With BEEF-vdW, we obtain for Cd4Sb2Te (space group #139) an E_form of 0.22 eV atom⁻¹.
Calculations on Fe8Mn3Pt2Ni3 (space group #38) with SevenNet-0 (machine-learned potential) (remark: doubtful: it relaxed to a cell whose proportions differ from the given one's by over 8%) yield an E_form of -0.01 eV atom⁻¹.
Calculations on NbGaF3 (space group Pm-3m) with DFT-r2SCAN yield an E_form of -1.77 eV atom⁻¹.
Calculations on TaMnIrRh (space group #119) with TM (remark: doubtful: it includes the strain energy of another functional's geometry) yield an E_form of -0.44 eV atom⁻¹.
With DFT-r2SCAN, we obtain for CaBe2Ge2-type LaPt2Ge2 an E_form of -1.05 eV atom⁻¹.
With RPA@r2SCAN, we obtain for YGaO3 (space group #99) an E_form of -2.88 eV atom⁻¹.
Calculations on YPdSb2 (space group #129) with PBEsol+D3(BJ) yield an E_form of -0.91 eV atom⁻¹.
With DFT-r2SCAN, we obtain for PbCd2SnSe4 (space group #5) an E_form of -0.58 eV atom⁻¹.
Calculations on PtAgIr6 (space group #123) with r2SCAN+SOC yield an E_form of 0.29 eV atom⁻¹.
With DFT-PBEsol, we obtain for Pb2SnCd2Se5 (space group #107) an E_form of -0.46 eV atom⁻¹.
Calculations on WMoRuNi (space group Pmm2) with DFT-r2SCAN yield an E_form of 0.09 eV atom⁻¹.
Calculations on C6H6FNO (space group #4) with rVV10 yield an E_form of -0.34 eV atom⁻¹.